r2SCAN predicts that MgCoGa5 (P4/mmm) has a ρ_calc of 6.42 g/cc, an energy above the convex hull of competing phases of 67 meV per atom, a cohesive energy of 3.05 eV atom⁻¹ and a total DOS at the Fermi energy of 0.38 per eV per atom.

r2SCAN gives GdAsS (Pnma, orthorhombic) a shear modulus of 58 GPa and a Young's modulus E of 142 GPa.

r2SCAN gives CsAuTeO₅ (Cmcm, orthorhombic) a total magnetic moment per atom of 0.00 μ_B/atom.

PBE+U gives CrVO4 (I41md) a heat of formation of -2.30 eV atom⁻¹.

HSE06+D3 predicts that CdAsO2Cl (P1) has an electronic part of the relative permittivity (εel) of 3.49, a lowest zone-center optical phonon frequency of 63 cm⁻¹ and an ω_max(Γ) with LO–TO splitting of 792 cm⁻¹.

PBE gives Ag₃NiTeF₃ (P6₃22, hexagonal) a cell volume per atom of 18.6 A^3/atom.

r2SCAN gives CaYCo₂O₆ (Amm2, orthorhombic) (remark: the magnetic order is undecided) a maximum on-site magnetic moment of 0.35 μ_B, a saturation magnetic polarisation Js of 0.12 T, an unsigned degree of spin polarisation at EF of 100 % and a magnetic energy difference ΔE = E_other − EFM (lowest-energy other order) of -0.1 meV per magnetic atom.

HSE06 predicts that KAu₅S₄ (I4/m, tetragonal) has a total magnetic moment per atom of 0.00 μ_B/atom.